Simulation summary

r²SCAN+U run on iron dititanate(10-1) (C2/c, #15), on: cation (remark: with the NH3 split) finished: adsorption energy of NH3 at a cation site = -1.73 eV
r²SCAN run on potassium bismuth cadmium oxide K3BiCd2O6 (C2/m, #12), (131) facet finished: adsorption energy of NH3 at a cation site = -0.53 eV
r²SCAN run on ordered Sr0.2Ca0.8O(10-110) (R-3m, #166), on: cation (remark: with the NH3 split) finished: adsorption energy of NH3 at a cation site = -0.56 eV
r²SCAN run on InIr2O6 (P21/m), (100) surface finished: adsorption energy of NH3 at a cation site = -1.28 eV
r²SCAN+U run on yttrium molybdenum oxide YMoO3 (Pnma, #62), (121) facet finished: adsorption energy of NH3 at a cation site = -1.65 eV
r²SCAN run on lithiotantite (LiTa3O8), (001) facet finished: adsorption energy of NH3 at a cation site = -1.43 eV
r²SCAN+U run on scandium vanadium oxide Sc4V2O9 (P-3c1, #165), (01-12) facet finished: adsorption energy of NH3 at a cation site = -1.20 eV
r²SCAN+U run on barium titanium oxide BaTi4O6 (P4/mmm, #123), (210) facet finished: adsorption energy of NH3 at a cation site = -0.85 eV